Calculations on the initial uptake of bis(cyclopentadienyl)dimethylhafnium with no inhibitor on adsorbate-free Cu(111) paired with beta-Si3N4(0001) having 6.0 OH and 6.0 NH per square nanometre (precursor partial pressure 10 Pa) with transition-state theory on rev-vdW-DF2//r2SCAN+rVV10 (no better than guessing on published processes) (remark: this method missed its lab check on sticking probabilities; first steps on ideal surfaces, not a film's selectivity; the limits are for a further step that takes 1 s or no time; the slab has a lower form; this approach missed its lab check on selectivity; uptake on Cu(111) may be too high) yield a lower limit of log10 of the uptake rate on Cu(111) over that on hydroxylated Si3N4 (150 °C) of -9.5, a lower limit of log10 of the uptake rate on Cu(111) over that on hydroxylated Si3N4 (250 °C) of -8.0, a lower limit of log10 of the uptake rate on Cu(111) over that on hydroxylated Si3N4 (350 °C) of -6.7, a upper limit of log10 of the uptake rate on Cu(111) over that on hydroxylated Si3N4 (150 °C) of -3.9, a upper limit of log10 of the uptake rate on Cu(111) over that on hydroxylated Si3N4 (250 °C) of -3.2 and a upper limit of log10 of the uptake rate on Cu(111) over that on hydroxylated Si3N4 (350 °C) of -2.7. Calculations on the reaction H* + H* → H2(g) (recombinative desorption) at two top atoms that surface each other across a trough (Al-H and N-H) on otherwise bare AlN(10-10) (in-plane supercell area 1.23 nm²) with r2SCAN+rVV10 (remark: not checked against measurements) yield a reaction energy (to the separated products) of 1.38 eV, a reaction energy (to the adsorbed products, before desorption) of 1.10 eV and a desorption energy of the gaseous product of 0.28 eV. With PBE0-D3(BJ)//ωB97X-D3(BJ), we obtain for the gas-phase ligand exchange Al(CH3CH(CH3)O)(CH3)2 + SiH2Cl2 → Al(CH3CH(CH3)O)(CH3)Cl + SiH2ClCH3 (remark: not checked against measurements) an activation enthalpy at 298 K (from separated reactants, singlet path) of 55.4 kJ/mol. With ωB97X-D3(BJ), we obtain for the complex between the products HF and Si(OH)(OSiH3)3 of the gas-phase reaction of H2O with SiF(OSiH3)3 (singlet; second reactant: a molecular model of a fluoride; surface modeled: silica) a H-O distance (bond that the reaction breaks) of 1.67 Å, a H-O Mayer bond order (bond that the reaction breaks) of 0.09, a Si-F distance (bond that the reaction breaks) of 3.20 Å, a Si-F Mayer bond order (bond that the reaction breaks) of 0.07, a H-F distance (bond that the reaction forms) of 0.95 Å and a H-F Mayer bond order (bond that the reaction forms) of 0.89. Calculations on a 3-layer stack of MoSi2N4 in AbBcBbA CaAbAaC AbBcBbA stacking (sites labeled bottom to top, uppercase for anions and lowercase for cations) with LDA (remark: not checked against measurements) yield a spacing between the facing atomic planes of layers 1 and 2 (from the bottom) of 2.996 Å and a spacing between the facing atomic planes of layers 2 and 3 (from the bottom) of 2.996 Å. With PBEsol on rescaled r2SCAN geometries, we obtain for a free-standing [100] nanowire (d = 0.91 nm) of cubic nickel monoaluminide (NiAl) (Pm-3m) (wire stoichiometry Al8Ni8, 16 atoms in the 1D unit cell, temperature 300 K, axial current flow) (remark: not checked against measurements; functionals differ widely on its moments) a ballistic conductance (Fermi level shifted by -0.2 eV) of 9.73 G₀, a ballistic conductance (Fermi level shifted by -0.1 eV) of 10.5 G₀, a ballistic conductance (Fermi level shifted by +0.1 eV) of 9.65 G₀ and a ballistic conductance (Fermi level shifted by +0.2 eV) of 8.39 G₀. Calculations on an O atom (of a hydroxyl; neighbours Zn at 2.10 Å (which has 4 O), In at 2.25 Å (6 O), In at 2.32 Å (6 O); H at 0.973 Å; 0.97 Å from the defect) at interstitial H (charge +1; as a hydroxyl; nearest metals Zn at 2.3 Å, Zn at 2.5 Å, In at 2.5 Å, In at 2.7 Å and In at 2.9 Å) in amorphous indium gallium zinc oxide with an atomic ratio of In:Ga:Zn = 5:1:6 with r2SCAN ΔSCF (remark: a learned potential made the glass; without the cell's charged background, about 0.2 eV higher per unit of positive charge) yield a core-level O 1s binding-energy shift (relative to its element's mean in the defect-free film) of 1.59 eV. With ωB97X-D3(BJ), we obtain for gaseous RuH2(CO)4 (name: tetracarbonyldihydridoruthenium) a Ru-H distance (center to ligand) of 1.628 Å, a shortest Ru-C distance (center to ligand) of 1.938 Å, a longest Ru-C distance (center to ligand) of 1.972 Å, a smallest C-Ru-C angle of 97 degrees, a largest C-Ru-C angle of 159 degrees and a smallest C-Ru-H angle of 82 degrees. Calculations on gaseous FeO (name: iron monoxide) with CCSD(T)//ωB97X-D3(BJ) (remark: not checked against measurements) yield a vertical electron affinity of 1.43 eV, an adiabatic electron affinity of 1.51 eV and an anion vertical detachment energy of 1.55 eV. With RPBE//rev-vdW-DF2, we obtain for bond scission in SiHCl* yielding SiH* + Cl* on Si-terminated TiSi(210) (axes chosen so that b < c < a) an activation barrier from the adsorbed reactant of 0.18 eV. With r2SCAN+rVV10, we obtain for HNMe2 adsorbed on amorphous Si3N4 with 4.3 NH2 and 4.3 NH per nm² (coverage 0.86 per nm², intact) (remark: one small patch, and a learned potential made the glass; the surface is metastable, as it has a lower form) a shortest bond from adsorbate N to surface Si of 2.12 Å, a shortest hydrogen bond (N-H···N, from the adsorbate's H to the acceptor) of 1.99 Å, a largest change in C-N bond length on adsorption of 0.017 Å and a largest change in N-H bond length on adsorption of 0.015 Å. With RPBE//rev-vdW-DF2, we obtain for Ru(dmbd)(CO)3 adsorbed on Ru(0001) (dmbd: 2,3-dimethylbutadiene) (remark: the same calculation in rev-vdW-DF2 missed its lab check on binding energies; a ligand is bound by another atom than usual; some starts fell apart, so it may be short-lived) a harmonic free energy of adsorption at 10 Pa (200 °C) of 0.61 eV, a harmonic free energy of adsorption at 10 Pa (300 °C) of 0.95 eV and a harmonic free energy of adsorption at 10 Pa (400 °C) of 1.27 eV. With scalar-relativistic r2SCAN, we obtain for an isolated neutral Sn–Ba atom pair (lowest-energy state found, zero impact parameter, as a function of c.m. collision energy) (remark: not checked against measurements) a distance of closest approach (at 1 eV) of 2.314 Å, a distance of closest approach (at 3 eV) of 2.154 Å, a distance of closest approach (at 10 eV) of 1.905 Å, a distance of closest approach (at 30 eV) of 1.625 Å, a distance of closest approach (at 100 eV) of 1.292 Å and a distance of closest approach (at 300 eV) of 1.011 Å. Calculations on the fourth transition state in the aqueous cleavage of the Si-N bond of Si(NH2)F2-N(SiH3)2 (a cluster model of silicon nitride) by HF2⁻ (3 further explicit waters, etchant at 1 mol/L, associative path; at this point: H transfer) with B3LYP-D4/C-PCM yield a Si-N distance (bond to the leaving group) of 1.831 Å and a magnitude of the imaginary frequency of 459 cm-1. Calculations on the reaction SiBr2I(g) → SiBrI(g) + Br(g) with B2GP-PLYP-D3(BJ)//ωB97X-D3(BJ) (remark: not checked against measurements) yield a bond dissociation energy at 0 K of 2.26 eV. With PBEsol on rescaled r2SCAN geometries, we obtain for a free-standing (111) nanofilm (thickness 0.78 nm) of cubic ruthenium aluminide (RuAl) (Pm-3m) (9 atomic planes, Al termination on each side, ordered Cl adsorption on the top surface at 6.5 atoms nm⁻², [10-1] transport at 300 K) (remark: not checked against measurements) a ballistic conductance per width of 6.38 G₀/nm, a ballistic conductance per cross-sectional area of 0.639 ×10¹⁵ S/m², a ratio to the bulk's ballistic conductance per area of 0.466, a ratio to the bulk's conductivity (at the same constant relaxation time) of 0.284 and a ratio to the clean film's ballistic conductance (along the same crystal direction) of 1.23. Calculations on Si_B–V_N complex in free-standing monolayer h-BN with rev-vdW-DF2 yield a most stable charge with Fermi level in mid gap of 0.00 e. With HSE06, we obtain for a substitutional S impurity at the O site in corundum (aluminum oxide) (M_tot = 0 μ_B at q = +4, M_tot = 1 μ_B at q = +3) (remark: it has rearranged away from the named sites; one charge is never the lowest (negative U); an unsure charge correction; such values missed their lab check) a relaxation energy (charge +4, from the geometry of charge +3) of 2.76 eV, a Huang Rhys factor (charge +4, from the geometry of charge +3) of 44, an effective phonon energy (charge +4, along the +4/+3 configuration coordinate) of 58 meV, a relaxation energy (charge +3, from the geometry of charge +4) of 2.26 eV, a Huang Rhys factor (charge +3, from the geometry of charge +4) of 49 and an effective phonon energy (charge +3, along the +4/+3 configuration coordinate) of 42 meV. With HSE06 (relaxed in HSE06), we obtain for one added water molecule (whole or as two hydroxyls) in amorphous In-Ga oxide (In:Ga = 1:5) (at a site beside a void where it rests at charge 0 as two hydroxyls, with O bonded to Ga at 1.96 Å, Ga at 2.25 Å, In at 2.31 Å, and O bonded to Ga at 1.91 Å, Ga at 1.96 Å, Fermi level at the conduction band minimum, against water vapour) (remark: a learned potential made the glass; not checked against measurements, and a related check on crystals missed; without dispersion; one site in one model) a formation energy (charge 0) of -0.29 eV. With rev-vdW-DF2, we obtain for the band of the umbrella of CH3 bonded to C (mixed with the wag of CH2 bonded to C and N; 3 modes per cell) at the reacting site after the step O-H* + Hf(NEtMe)4 → O-Hf(NEtMe)3* + HNEtMe on (101)-oriented alpha-cristobalite SiO2 with 4.9 Q3 Si-OH surface sites per nm² (1.6 nm² per periodic cell) (remark: such values missed their lab check in r2SCAN+rVV10; the product may have lower forms) a harmonic wavenumber (intensity-weighted mean) of 1353 cm-1. With ωB97M-V//ωB97X-D3(BJ), we obtain for gaseous CCl3Br (name: bromotrichloromethane) a vertical ionization energy of 10.83 eV. With rev-vdW-DF2//r2SCAN+rVV10, we obtain for (1-ethyl-1,4-cyclohexadiene)(ethylbenzene)ruthenium adsorbed on a full inhibitor layer of bis(dimethylamino)dimethylsilane (bound by SiMe2(NMe2)2 → SiC4H12N* + C2H6N*; 1.1 per nm²), less one molecule per cell, on clean TiN(100) surface (in-plane cell area 1.78 nm²) (remark: not checked against measurements) a molecular adsorption energy (negative if bound) of -0.98 eV. Calculations on a substitutional N impurity at the O site adjacent to a H interstitial defect in monoclinic zirconium dioxide (charge -1, spin 1/2, on the O site with 3 Zr at a mean 2.09 Å, about C1 symmetry, nucleus: Zr with 7 O at 2.03 to 2.30 Å, 3.97 Å from the atom with the most spin) with HSE06 (remark: hardly checked against measurements for such a metal; this charge is never the stable one; the orbital term is left out, and may be large; the isotropic part lacks core polarization) yield an axial ⁹¹Zr hyperfine coupling b (A∥ = a + 2b) of 0.90 MHz. Calculations on an O atom (bonded to 3 In at 2.07 to 2.16 Å) in In2O3 (amorphous) (defect-free, melt-quenched sample 2) with HSE06 on r2SCAN geometries (remark: such values missed their lab check; a learned potential made the glass) yield a quadrupole coupling C_Q of ¹⁷O of 4.19 MHz. With r2SCAN+rVV10, we obtain for polar orthorhombic (Pca21) Hf0.5Zr0.5O2 with La on 3.12% of the cation sites, Y on 3.12% of the cation sites and compensating vacancies on 1.56% of the O sites (stress-free, one quasi-random Hf15Zr15LaYO63 cell, uniform polarization reversal with the polar and spacer layers swapping roles) a mean travel of the anions relative to the cations of 0.527 Å and an effective charge of an anion over its travel of -1.95 e. Calculations on the conversion of CH3C(O)OOH and GeH3(GeH3) to CH3COOH and GeH3(OGeH3) in an aqueous medium (1 mol dm⁻³ in pure water, undissociated forms, no explicit solvent) with ωB97M-V/C-PCM//B3LYP-D4 (remark: checked against only a few measurements) yield a Gibbs energy of reaction at 25 °C of -342.4 kJ/mol. With HISS, we obtain for substitutional N on the O site in amorphous In-Ga-O (In:Ga = 2:1) (O site originally coordinated by two Ga (1.85, 1.87 Å) and one In (2.30 Å), Fermi level at the CBM, referenced to ½N2 and ½O2) (remark: a learned potential made the glass; not checked against measurements, and a related check on crystals missed; a single hole may be bound too weakly; one site in one model; may include the glass's own relaxation) a formation energy (charge 0) of 4.39 eV. With r2SCAN ΔSCF on r2SCAN+rVV10 geometries, we obtain for a C atom (in C13H17HfO; bonded to 3 H and O) of the adsorbed product of the step Si-H* + Hf(MeCp)2Me(OMe) → Si-Hf(MeCp)2(OMe)* + CH4 on Si(100)-(2×1) with two H atoms per dimer, one at each end (surface coverage 0.85 nm⁻²) (remark: not checked against measurements; the product may have lower forms) a core-level C 1s binding-energy shift (relative to C bonded to 3 H and O in gaseous Hf(MeCp)2Me(OMe)) of -0.36 eV, an initial-state part of the C 1s shift (relative to C bonded to 3 H and O in gaseous Hf(MeCp)2Me(OMe)) of 0.90 eV and a final-state (screening) part of the C 1s shift (relative to C bonded to 3 H and O in gaseous Hf(MeCp)2Me(OMe)) of -1.26 eV. With r2SCAN+rVV10, we obtain for AlN with 16.7% cation-site Sc doping in the layered-hexagonal (h-BN-type) phase, layers held planar (Al40Sc8N48 SQS supercell, one configuration, coherent with wurtzite (0001) at -3% biaxial strain) a volume per cation site of 19.05 Å³, a c/a ratio of 1.499 and a mean in-plane stress (positive if tensile) of -54.5 GPa. With r2SCAN-D4//ωB97X-D3(BJ), we obtain for the dissociation of gaseous SiF(OH) into SiF and OH (remark: not checked against measurements) a bond dissociation energy at 0 K of 5.36 eV. Calculations on an In atom (with a share of the trapped electrons; neighbours O at 2.11, 2.14, 2.21, 2.24 and 2.34 Å; nearest metal In at 3.03 Å; 4.46 Å from the defect) at interstitial H (charge -1; as a hydroxyl; nearest metals Ga at 2.4 Å, In at 2.8 Å, In at 2.8 Å, Ga at 2.9 Å and Zn at 2.9 Å) in InGaZnO4 in a low-density amorphous state at 5.53 g/cm³ with r²SCAN (remark: such values missed their lab check, which had only other elements; a learned potential made the glass; it may ionize in a larger cell; metals trap two of the electrons, and in HSE06 such forms are almost never as stable as charge +1; includes a lasting rearrangement of the glass) yield a quadrupole coupling C_Q of ¹¹⁵In of 148 MHz and a field-gradient asymmetry η of 0.32. With ωB97M-V//ωB97X-D3(BJ), we obtain for gaseous SiH2Si (remark: not checked against measurements) an adiabatic ionization energy of 7.69 eV.